First-principles data

Crystal, Symmetry, Case, Method, Remark, Result
Sc3ZrCu2, P4/mmm, -, PET-OMat-S (machine-learned potential), -, lowest Γ-point phonon frequency excluding acoustic modes (imaginary reported as negative) 90.96 cm^-1
ordered Ba0.5Ca0.5F, R-3m, +0.8% [11-20] uniaxial strain, r²SCAN, without LO-TO splitting, ω_max(Γ) 312 cm^-1
ordered Hf0.75Ti0.25RhSb, P-43m, -, rSCAN, -, computed Eg^dir 1.153 eV
L12 Ni3Fe, -, "[110] axis strained by -3%, remaining dimensions unchanged", EAM (force field), -, lowest Γ-point phonon frequency excluding acoustic modes (imaginary reported as negative) 213.0 cm^-1
MgCuTeF, P4/nmm, -, r²SCAN, -, ΔHf -1.47 eV/atom
SrAu5, F-43m, -, PBEsol, without LO-TO splitting, ω_max(Γ) 210 cm^-1
YBO2Se, Cmc21, -, SevenNet-l3i5 (machine-learned potential), -, Voigt–Reuss–Hill shear modulus 18.98 GPa; modulus of elasticity (Hill average) 50.31 GPa; Voigt-Reuss-Hill Poisson ratio ν_VRH 0.325; polycrystalline longitudinal sound velocity 4.587 km s⁻¹; S-wave velocity of the polycrystalline material 2.335 km s⁻¹; Debye temperature ΘD from the average sound velocity 286.5 K
Rb2NaRhH6, P-3m1, -, MACE-MPA-0 (machine-learned potential), -, ΔHf -0.36 eV/atom